DFT results

Task: estimate the r2SCAN meta-GGA result for Bi substituting for Al (next to 5 Al and 6 Cu) in eta2-AlCu in C2/m (1 in 15).
Answer: substitution energy E_sub 2.20 eV